PBE run on Hf2Ta5C7 (space group I4/mmm), +2% uniaxial strain along [110] finished: volume = 12 Å³/atom
TASK run on half-Heusler TiNiGe (space group F-43m) finished: electron effective mass = 0.94 m_e
r2SCAN run on Ga3Al3As5Sb (space group Cm), +1% biaxial strain in the (001) plane finished: electron effective mass = 0.12 m_e
LAK run on Ba3SnO4, 2D sheet, +1% uniaxial strain along a shortest lattice vector (remark: doubtful) finished: electron affinity = 3.2 eV
PBEsol run on TiTaSi4 (space group C2/m), -0.5% biaxial strain in the (001) plane finished: density of states within about 0.4 eV of the Fermi level = 0.403 states/eV per atom, energy relative to the unstrained cell = 0.567 meV/atom, mean in-plane stress, positive in tension = -1.218 GPa
PBE+D3(BJ) run on CdHgBr2I2 (space group P-4m2), +1.5% biaxial strain in the (001) plane finished: lowest optical phonon at the zone centre (negative if imaginary) = 13.34 cm⁻¹
PBE+D3(BJ) run on Al4C2Sn (space group R3m), at 4 GPa finished: density of states within about 0.2 eV of the Fermi level = 0.225 states/eV per atom
r2SCAN run on Be5Zr (space group P6/mmm) (remark: doubtful: it includes the strain energy of another functional's geometry) finished: formation energy = -0.3 eV/atom